Computed values

DFT-r2SCAN gives a (10-11)-oriented surface of trigonal As2 Co1 O6 (P-31m, no. 162) (thickness t = 6.1 Å) (remark: not the ground state) a maximum atom-resolved spin moment of 2.623 μB.
OFR2 predicts that rhombohedral N4 Ti1 V2 Zr1 (R-3m, no. 166) (remark: doubtful: it includes the strain energy of another functional's geometry) has an E_form of -1.55 eV/atom.
MACE-MPA-0 (machine-learned potential) gives tetragonal Co1 Ni3 Ta4 Ti8 (I4/mmm, no. 139) an E_form of -0.18 eV/atom.
DFT-PBEsol gives mercury replacing zinc in cubic Nb3 Zn1 (Pm-3n, no. 223) (1-in-8 replacement) an electronic density of states near the Fermi level (within about 0.4 eV) of 1.217 states/eV per atom.
DFT-r2SCAN predicts that nickel replacing aluminum (5-fold site) in orthorhombic Al3 Cu1 Ga4 La2 (C222, no. 21) (1-in-9 replacement) has an a-axis length of 6.120 Å, a cell parameter along the b axis of 6.092 Å, a c-axis lattice parameter of 10.52 Å, an average bond length at the dopant site (5 nearest neighbors) of 2.376 Å and a change in average atomic volume of -1.465 %.
HSE12s gives a sheet of trigonal Ge1 I2 (P-3m1, no. 164) (layer count 1) an EA of 3.58 eV.
DFT-r2SCAN gives a (101)-oriented surface of tetragonal Ge1 Ta2 (I4/mcm, no. 140) (thickness t = 6.0 Å) an average distance from each atom to its closest neighbor of 2.585 Å, a film thickness (nucleus to nucleus) of 4.644 Å and a minimum nearest-neighbour distance of 2.535 Å.
DFT-r2SCAN predicts that a (10-11)-oriented surface of rhombohedral Ir4 Ni1 (R-3m, no. 166) (thickness t = 4.6 Å) has an electronic density of states near the Fermi level (within about 0.2 eV) of 1.633 states/eV per atom.
DFT-r2SCAN predicts that tetragonal Ni1 P1 Ta4 (P4/mcc, no. 124) has an E_form of -0.50 eV/atom.
SevenNet-0 (machine-learned potential) gives cubic Al1 H6 Lu1 (Fm-3m, no. 225) a Hill-averaged Poisson ratio of 0.307, an aggregate compressional wave velocity VP of 5.052 km s⁻¹, a polycrystalline transverse sound velocity of 2.666 km s⁻¹ and a Debye temperature derived from elastic moduli of 373.5 K.
DFT-HSE06 gives a (110)-oriented surface of monoclinic C1 Hf2 N3 Nb2 (P2/m, no. 10) (thickness t = 8.0 Å) a calculated band gap of 0.00 eV.
DFT-HSE06 gives chlorine replacing sulfur (site 3 of 3) in rhombohedral S3 Te2 Zn5 (R3m, no. 160) (1-in-12 replacement) a substitution energy of 1.55 eV.
r2SCAN+SOC predicts that orthorhombic Pd1 Pt1 Ru1 Ta1 (Pmmm, no. 47) has an electronic density of states near the Fermi level (within about 0.4 eV) of 0.564 states/eV per atom.
DFT-PBEsol gives copper replacing palladium (site 1 of 4) in tetragonal Au2 Pd9 Zn1 (P4/mmm, no. 123) (1-in-18 replacement) a substitution energy of -0.10 eV.
DFT-r2SCAN predicts that a neutral sodium vacancy in monoclinic Ga1 I4 In2 Na1 (P2/m, no. 10) (32 atoms per supercell, pure elements as reference) (remark: doubtful: it includes the strain energy of another functional's geometry) has a formation enthalpy of 2.43 eV.
DFT-HSE06 predicts that the (110) surface of YbIr (Pm-3m) (6.9 Å film) has a calculated band gap of 0.00 eV.
DFT-HSE06 predicts that the (100) surface of BaSiTe3 (P-1) (11.3 Å film) has a calculated lowest direct bandgap of 1.908 eV.
DFT-PBEsol predicts that a (001)-oriented surface of tetragonal Ag4 Al3 (I4/mmm, no. 139) (thickness t = 13.9 Å) has a surface energy γ of 1.37 J/m².
DFT-r2SCAN gives hexagonal Al6 Ca1 Pd4 (P-6m2, no. 187) an electronic density of states near the Fermi level (within about 0.4 eV) of 0.327 states/eV per atom.
v2-sregTM predicts that a (100) film of Co5 Ta4 (thickness ≈ 12 Å, indexed as {110} in the underlying cubic cell, Rh substituted for the outermost Co) has an electronic density of states near the Fermi level (within about 0.2 eV) of 0.781 states/eV per atom.
vdW-DF-cx predicts that a neutral hafnium vacancy (site 1 of 2) in monoclinic Ge1 Hf3 O8 (P2/m, no. 10) (cell size N_atoms = 24) has a cell spin magnetic moment of 4 μB and a maximum atom-resolved spin moment of 0.693 μB.
DFT-PBEsol gives tetragonal Pd2 Sn2 Y1 (P4/nmm, no. 129) a volume of 21.1 A^3/atom.
EV93 gives monoclinic Ag2 Ge1 S3 (Cc, no. 9) a harmonic average of the effective mass of holes over crystal directions of 0.668 mₑ.
DFT-r2SCAN predicts that lead replacing hafnium in hexagonal Hf1 N4 Zr3 (P-6m2, no. 187) (1-in-4 replacement) has an electronic density of states near the Fermi level (within about 0.4 eV) of 0.263 states/eV per atom.